Computed values

trigonal Mg2HgZn3Se6 (P3m1, no. 156) was studied in r2SCAN-L, where its electron effective mass m* equals 0.13 m_0.
Within r2SCAN meta-GGA, half-Heusler ZrRuTe is found to have an electron effective mass m* of 0.43 m_0.
Within r2SCAN+D3(BJ), orthorhombic Mg2CdSe2Te (Cmc21, no. 36) is found to have an electron effective mass m* of 0.19 m_0.
Within r2SCAN meta-GGA, cubic Cs3LiBr4 (Pm-3m, no. 221) is found to have an electron effective mass m* of 0.47 m_0.
Within rVV10, monoclinic Al3GaTe2SeS (Cm, no. 8) is found to have an electron effective mass m* of 0.24 m_0.
Within GGA-PBEsol, AlB4N5 (R3m) is found to have an electron effective mass m* of 0.50 m_0.
CsK3Cl4 (Cmmm) was studied in r2SCAN meta-GGA, where its electron effective mass m* equals 0.45 m_0.
rhombohedral TiSHI (R3m, no. 160) was studied in DFT-LDA, where its electron effective mass m* equals 1.12 m_0.
Within GGA-PBEsol, SrHgF4 (P4/mmm) is found to have an electron effective mass m* of 0.49 m_0.
Within rSCAN, Sr3CaSO3 (Pm-3m) is found to have an electron effective mass m* of 0.49 m_0.
Within r2SCAN+D3(BJ), tetragonal Sr2LaNbO6 (I4/m, no. 87) is found to have an electron effective mass m* of 0.90 m_0.
Within r2SCAN meta-GGA, monoclinic Al3GaP2Bi2 (C2, no. 5) (remark: doubtful) is found to have an electron effective mass m* of 0.41 m_0.
monoclinic Ge2O3 (P21/c, no. 14) was studied in r2SCAN meta-GGA, where its electron effective mass m* equals 0.89 m_0.
Within r2SCAN meta-GGA, rhombohedral CrSbF6 (R-3, no. 148) is found to have an electron effective mass m* of 1.02 m_0.
trigonal MgPb7SSe7 (P3m1, no. 156) was studied in DFT-LDA (remark: doubtful), where its electron effective mass m* equals 0.28 m_0.
monoclinic MgZn2CdS3Se (Cm, no. 8) was studied in r2SCAN meta-GGA, where its electron effective mass m* equals 0.19 m_0.
monoclinic BaSrCa3O5 (Cm, no. 8) was studied in r2SCAN+D3(BJ), where its electron effective mass m* equals 0.56 m_0.
orthorhombic ZnSnPAs (I212121, no. 24) was studied in r2SCAN meta-GGA, where its electron effective mass m* equals 0.06 m_0.
tetragonal Ga2AlBN4 (P-42m, no. 111) was studied in HSE06 hybrid DFT, where its electron effective mass m* equals 0.32 m_0.
monoclinic CsKAuP (P21/m, no. 11) was studied in AK13, where its electron effective mass m* equals 0.44 m_0.
orthorhombic In3Al2As4Sb (Imm2, no. 44) was studied in HSE06 hybrid DFT, where its electron effective mass m* equals 0.07 m_0.
trigonal Rb6OTe2 (P-3m1, no. 164) was studied in DFT-LDA, where its electron effective mass m* equals 0.23 m_0.
monoclinic MgGaInSe2Te2 (C2, no. 5) was studied in GGA-PBEsol, where its electron effective mass m* equals 0.13 m_0.
Within DFT-LDA, rhombohedral TlHCl2 (R-3m, no. 166) is found to have an electron effective mass m* of 0.56 m_0.
SnGe2SiS8 (P-4) was studied in HSE06 hybrid DFT, where its electron effective mass m* equals 0.75 m_0.
Within HSE06 hybrid DFT, tetragonal AgZn2GaTe4 (I-42m, no. 121) is found to have an electron effective mass m* of 0.11 m_0.
Within BEEF-vdW, monoclinic Li3PSe3S (Cm, no. 8) (remark: doubtful) is found to have an electron effective mass m* of 1.06 m_0.
Within r2SCAN+D3(BJ)-ATM, Li2SiSe3 (Cc) (remark: doubtful) is found to have an electron effective mass m* of 1.25 m_0.
Within r2SCAN meta-GGA, PbSn5Te6 (C2/m) (remark: doubtful: the gap is so narrow that the bands may be inverted) is found to have an electron effective mass m* of 0.12 m_0.
triclinic Rb2LuGaBrCl5 (P1, no. 1) was studied in HSE06 hybrid DFT, where its electron effective mass m* equals 0.71 m_0.
Within r2SCAN+rVV10, tetragonal GePtO4 (I41md, no. 109) is found to have an electron effective mass m* of 0.46 m_0.
Within mBEEF, cubic sodium orthovanadate (P-43m, no. 215) (remark: doubtful) is found to have an electron effective mass m* of 3.17 m_0.